r²SCAN+rVV10 gives In2NpBr4Cl2 [C2/m] an abs(m_spin) on Np (SOC) of 2.72 μ_B and a total spin magnetic moment with spin-orbit coupling of 2.87 μB per formula unit.